Simulation summary

Zn2SiSe4 (I-42m) by HSE06 -> formation energy per atom -0.71 eV per atom